Simulation summary

When PbInSeBr in R3m is calculated with r2SCAN, the net spin moment is 0.00 Bohr magnetons per atom. When YCuGe in P63/mmc is calculated with r2SCAN, the enthalpy of formation is -0.77 eV/atom. We ran PBE on rubidium silver cadmium arsenide (RbAgCd₄As₂) in R-3m, No. 166 and found that its net spin moment is 0.00 Bohr magnetons per atom. When tungsten nickel boride (W₂NiB₂) in Immm, No. 71 is calculated with r2SCAN, the α_sol (flat surface) is 43 %, the −Re(ε)/Im(ε) at a wavelength of 633 nm is 0.00, the reflectance at 633 nm is 52 %, the reflectance contrast between polarisations at 633 nm is 3 points and the principal plasma energy ratio ħω_p,mid/ħω_p,max is 0.96. We ran r2SCAN on TaO(AsO₄) in P2₁/c, No. 14 and found that its net spin moment is 0.00 Bohr magnetons per atom. When Be4BN in I41/amd is calculated with r2SCAN, the average volume per atom is 7.1 Å³ per atom. When Li₇N₂H in R-3m, No. 166 is calculated with HSE06, the calculated energy band gap is 1.65 eV. When strontium platinum germanide (SrPt₄Ge₄) in I4/m, No. 87 is calculated with r2SCAN, the calculated density is 10.84 g/cc, the cohesive energy (E_coh) is 5.00 eV/atom and the DOS(E_F) is 0.266 per eV per atom. When NaAsF₆ in C2, No. 5 is calculated with r2SCAN, the enthalpy of formation is -2.56 eV/atom. When nickel beryllium silicide (NiBeSi) in F-43m, No. 216 is calculated with r2SCAN, the bulk resistivity at room temperature is 16.2 μΩ cm. When HgCdAsBr in Pmma, No. 51 is calculated with r2SCAN+rVV10, the largest principal effective mass of holes is 6.68 mₑ, the vertical energy spacing from the valence band edge to the next band below is 0.20 eV, the smallest vertical gap to the next band up among states near the conduction band edge is 0.83 eV, the minimum VB1–VB2 splitting over states near the VBM is 0.00 eV, the energy separation between the CBM and the opposite-spin conduction band edge is 0.00 eV and the splitting between the spin-up and spin-down valence band maxima is 0.00 eV. We ran r2SCAN on CeRuBN in P4/nmm, No. 129 and found that its net spin moment is 0.20 Bohr magnetons per atom.